{"formula": "a-InGaZnO₄ (low density, 5.53 g/cc)", "case": "O atom (bonded to 1 In and 3 Zn at 1.98 to 2.05 Å), defect-free, quenched sample 8", "xc": "r²SCAN with semicore states", "remark": "such values missed their lab check; a learned potential made the glass; the sign means little, as η is near 1", "quadrupole coupling C_Q of ¹⁷O [MHz]": 3.04}